GeSSe (space group I2$_1$2$_1$2$_1$, No. 24) was studied in PBEsol (remark: doubtful), where its hole effective mass (harmonic mean over directions) equals 0.483 m0.
Zn$_3$Pb$_2$S$_2$Se$_3$ (space group R3m, No. 160) was studied in LDA, where its hole effective mass (harmonic mean over directions) equals 0.521 m0.
SrZrRhAl (space group F-43m) was studied in TASK, where its hole effective mass (harmonic mean over directions) equals 0.336 m0.
Within LDA, Li$_2$KSb (space group Amm2, No. 38) (remark: doubtful) is found to have a hole effective mass (harmonic mean over directions) of 0.412 m0.